Simulation summary

Compound  Space group  Theory  Remark  Mixing energy relative to YBiS and YPS in the P4/nmm structure [meV per atom]
Y4BiP3S4  I-42m  SG4  doubtful: the cell and its end members may not have kept one structure  11.96